Simulation summary

compound; space group; case; theory; remark; result
the reaction Si2H6* + F* → SiH3SiH2* + HF* on Mo(110) precovered with 7.1 F per nm²; -; 1.12 nm² cell; rev-vdW-DF2; "not checked against measurements; the layer rearranges into a higher form than its reference, and a lower one may exist; an adsorbate has partly split; an adsorbed state may be short-lived; it may split as it lands"; energy change of the surface reaction, each species adsorbed on its own -0.02 eV
clean Cu(111) surface; -; "reaction [C6H13S]* + HfCp(NMe2)3 → NMe2* + [C6H13S]Hf(C5H5)(NMe2)2 (HfCp(NMe2)3 = (cyclopentadienyl)tris(dimethylamido)hafnium) at a full inhibitor layer of hexanethiol (bound by HexSH → C6H13S* + ½ H2; 6.1 per nm²), less one molecule per cell,, A = 1.48 nm² per cell"; r²SCAN+rVV10; "not checked against measurements; a lower path may exist; a surface atom is drawn up, over an unknown barrier; an inhibitor lifts off the surface, over an unknown barrier; from a constrained structure, not a true saddle"; "transition-state energy relative to the separated reactants 5.20 eV; transition-state energy relative to the adsorbed state 5.80 eV"
Ru; P63/mmc; freestanding (10-10) thin film (t = 1.17 nm), 10-layer slab, Ru-terminated on both sides with an as-cut outer interlayer spacing of 0.78 Å, ordered N adlayer on the top surface at 8.7 atoms/nm², transport along [1-210] at 300 K; RPBE on rescaled r²SCAN geometries; "not checked against measurements; functionals differ widely on its moments"; "ballistic conductance per unit width for a Fermi level shift of -0.2 eV 15.8 G₀/nm; ballistic conductance per unit width for a Fermi level shift of -0.1 eV 16.9 G₀/nm; ballistic conductance per unit width for a Fermi level shift of +0.1 eV 17.7 G₀/nm; ballistic conductance per unit width for a Fermi level shift of +0.2 eV 19.1 G₀/nm"
amorphous oxide with a metal composition of In:Ga:Zn = 1:3:2; -; "Zn atom (bonded to 4 O; 2.40 Å from the defect) at interstitial H (charge -1; as a hydroxyl; nearest metals Zn at 2.4 Å, Zn at 2.5 Å, Ga at 2.5 Å, Zn at 2.8 Å and In at 3.1 Å)"; LAK on r²SCAN geometries; "such values missed their lab check; a learned potential made the glass; metals trap two of the electrons, and in HSE06 such forms are almost never as stable as charge +1; includes a lasting rearrangement of the glass; the sign means little, as η is near 1"; nuclear quadrupole coupling constant C_Q of ⁶⁷Zn 17.2 MHz
gaseous Ru(cod)(CO)2; -; name: dicarbonyl(1,5-cyclooctadiene)ruthenium; binary-encounter-Bethe (BEB) theory on Hartree-Fock orbitals with an ωB97M-V threshold; "not checked against measurements; Hartree-Fock's electronic state may differ from DFT's"; "50 eV total electron ionisation (EI) cross-section 27.4 Å²; 70 eV total electron ionisation (EI) cross-section 29.4 Å²; 100 eV total electron ionisation (EI) cross-section 29.1 Å²; 200 eV total electron ionisation (EI) cross-section 23.7 Å²; 500 eV total electron ionisation (EI) cross-section 14.2 Å²; 1000 eV total electron ionisation (EI) cross-section 8.66 Å²"
Si; Fd-3m; ordered alloy with carbon at a site fraction x = 1/8 on the silicon sublattice, electrically neutral P-43m cell of Si7C, shear loading along [11-2] on (111), fully relaxed apart from the imposed shear; DFT (r2SCAN); -; "shear stress (true) at 1.4% applied shear strain 1.01 GPa; shear stress (true) at 3.5% applied shear strain 2.42 GPa; shear stress (true) at 7% applied shear strain 4.47 GPa; shear stress (true) at 10.5% applied shear strain 6.07 GPa; shear stress (true) at 14% applied shear strain 7.11 GPa; shear stress (true) at 17.5% applied shear strain 7.75 GPa"
α-cristobalite SiO2(101) with 4.9 Q³ silanols/nm²; -; "O atom (in Cl3MoO; bonded to Mo) of the adsorbed product of the step O-H* + MoOCl4 → O-MoOCl3* + HCl, θ = 0.61 nm⁻²"; HSE06 ΔSCF on r²SCAN+rVV10 geometries; "not checked against measurements; the product may have lower forms; less sure, as electrons probably drifted into a level that the hole pulls down"; O 1s CLS vs. Mo-bonded O in gas-phase MoOCl4 -0.59 eV
Ti_Ir at the Σ3 (111)[1-10] STGB in CsCl-type IrAl; -; 0.62 nm² per solute atom; DFT (r2SCAN); "not checked against measurements; the fracture surfaces are metastable"; "ΔW_sep per solute atom (Rice-Wang), solute at the most stable site of either fracture surface, negative for embrittlement -1.32 eV; W_sep(segregated) − W_sep(clean), solute at the lowest-energy site on either fracture surface -0.34 J m-2; ΔE_seg,surf vs substitutional site in bulk IrAl, most stable site on either fracture surface, negative if bound -2.26 eV"
Ir(111), with a quarter layer of O in fcc hollows (2×2); -; "surface Ir atom (bonded to 9 Ir, and to Cl of the adsorbate; 1.2 Å below the adsorbate-free surface's top heavy atom; one of 2 alike) beside intact adsorbed WCl5, coverage 0.98 per nm²"; PBEsol ΔSCF on r²SCAN+rVV10 geometries; "its lab check passed, but had no case like this; a bond of the surface opens"; "Ir 4f7/2 binding energy (referenced to the Fermi level, calibrated to one measured line) 60.48 eV; Ir 4f7/2 core-level shift with respect to the substrate line -0.33 eV"
Heusler InNi2Mg; -; structure optimized with r2SCAN; PBEsol + Boltzmann transport with a constant mean free path; not checked against measurements; "orbital MR (B ⊥ I, Bλ = 100 T nm, three-axis average) 1.3 %; orbital MR (B ⊥ I, Bλ = 1000 T nm, three-axis average) 25 %; orbital magnetoresistance with field parallel to current (average of three axes, B times mean free path = 100 T nm) 0.14 %; orbital magnetoresistance with field parallel to current (average of three axes, B times mean free path = 1000 T nm) 4.4 %"
F on O's site in amorphous In-Zn oxide (In:Zn = 5:1); -; at an O site originally bonded to Zn at 1.87 Å, Zn at 1.91 Å, In at 2.03 Å; HISS; "a learned potential made the glass; not checked against measurements; one site in one model"; "reaction energy ΔE for V_O (charge 0) + ½F2 → filled site (charge +1) with EF at the conduction band minimum (negative if favourable) -4.90 eV; reaction energy ΔE for V_O (charge +2) + ½F2 → filled site (charge +1) with EF at the conduction band minimum (negative if favourable) -5.13 eV"
Mn at the coincidence interface of Rh(111) with O-terminated α-quartz SiO2(0001); -; one solute atom per 0.81 nm², matched at 13:4 surface cells, rotated by 13.9°, SiO2 strained by -1.5% and -1.5%; RPBE; "not checked against measurements; an idealized interface, with no sites tried inside the SiO2"; E_seg at the most favorable segregation site, relative to a substitutional site in bulk Rh (negative if bound) -0.93 eV
the reaction Mo(NH)(OH)* → Mo(OH)* + NH* on Mo/N-terminated β-Mo2N(001); -; -; harmonic transition-state theory on rev-vdW-DF2; this method missed its lab check on barriers; "log10(k1/s⁻¹), forward step, T = 200 °C -0.8; log10(k1/s⁻¹), forward step, T = 300 °C 1.8; log10(k1/s⁻¹), forward step, T = 400 °C 3.7; lg(k_rev/s⁻¹) at 300 °C, site-normalised, unit coverages 6.6"
indium-doped wurtzite GaN (33.3% of cation sites); -; (0001)-oriented film at -1% biaxial strain, single Ga32In16N48 special quasirandom structure, lowest unconstrained polarization-switching path found for 48 formula units; r²SCAN+rVV10; not checked against measurements; barrier height for polarization switching 117.2 meV per formula unit
Σ3 [1-10] (110)/(114) ATGB in rocksalt TiN; -; -; DFT (PBEsol); not checked against measurements; specific grain boundary energy 1.937 J m-2
interstitially incorporated Ir in amorphous Ru50Ti50; -; initial guess: largest voids, structure relaxed, mean across sites; DFT (r2SCAN); a learned potential made the glass; "net Bader charge on Ir at the saddle point of the lowest-barrier jump -1.46 e; Bader volume of Ir at the saddle point of the lowest-barrier hop 21.9 Å³; local magnetic moment of Ir at the transition state of the lowest-barrier jump 0.0 μ_B; distance between Ir and the closest neighboring atom at the saddle point of the lowest-barrier jump 2.39 Å"